Formula	Space group	Functional	Formation energy per atom [eV atom⁻¹]
ZrIn	P4/mmm	r2SCAN meta-GGA	-0.43
monoclinic InGaO$_{3}$	-	DFT (PBEsol)	-1.78
Sr$_{6}$O$_{5}$	P$\bar{1}$	r2SCAN+rVV10	-2.69
CsLaTe$_{2}$	C2/m	r2SCAN+rVV10	-1.71